Computed values

Calculations on 4H-carborundum (P6<sub>3</sub>mc, #186) (biaxially strained by +4.5% in the (0001) plane, cell otherwise fixed) with HSE06@PBE yield a computed direct gap E<sub>g</sub>,dir of 4.112 eV. When unstrained SiC (3C, F-43m) is measured, the smallest direct gap is 6.0 eV (298 K).
Calculations on GeSiO<sub>4</sub> (P2<sub>1</sub>, #4) (-1.6% (001) biaxial strain) with PBEsol yield a computed direct gap E<sub>g</sub>,dir of 4.149 eV.